crystal; symmetry; system; functional; result
monoclinic YC₇; C2/m; -; DFT-r2SCAN; "modulus of rigidity (G) 91 GPa; modulus of elasticity in tension 224 GPa"
tetragonal Pt₂ZnGa; P4/mmm; -; optB86b-vdW; "mass per unit volume 14.96 g/cm^3; density of states at the Fermi level 0.222 per eV per atom"
monoclinic ordered MgGaSbTe₀.₅Se₀.₅; Pm; -; r2SCAN+rVV10; cell volume per atom 29.2 Å3/atom
ScSiSe3; R-3; temperature: 600, bands: hse06, carriers: electrons, doping: 19; strained cells' stresses (r2SCAN+rVV10); longitudinal modulus used as AMSET input 59 GPa
tetragonal TiVC₂ (100); I4₁/amd; -; DFT-PBEsol; work function φ 4.06 eV
trigonal CaZnGaSi₅As₂; P3̄m1; temperature: 300; Boltzmann equation in r2SCAN; "orientation-averaged phonon thermal conductivity at 300 K from r²SCAN Boltzmann transport calculations 12.17 W/m·K; lattice thermal conductivity along the least conductive direction at 300 K (r2SCAN) 3.02 W/m·K; r2SCAN anisotropy ratio (max/min) of the lattice thermal conductivity κL at 300 K 5.5; mode-averaged phonon linewidth normalized by frequency at 300 K with the r2SCAN meta-GGA 0.9 %; off-diagonal fraction κOD/κL at 300 K (BTE, r2SCAN) 3.03 %"
trigonal CsLaNi₃Hf₂Te₆; P31m; -; DFT-r2SCAN; incompressibility 20 GPa
tetragonal MgHf₂ZrN₄ (100); I4/mmm; -; DFT-r2SCAN; surface energy 1.61 J/m²
Sc2Hf3Si3C; P63/mcm; (0001) surface; DFT-r2SCAN; work function φ 3.25 eV
hexagonal MgTe (112̄8); P6₃/mmc; -; r2SCAN+rVV10; surface energy 0.53 J/m²
cubic CaSc₃CO₃; I4₁32; -; DFT-r2SCAN; "mass per unit volume 4.05 g/cm^3; cohesion energy 6.49 eV atom⁻¹; density of states at the Fermi level 0.233 per eV per atom"
monoclinic Na₃TaO₄; P2/c; -; r2SCAN+rVV10; cell volume per atom 11.9 Å3/atom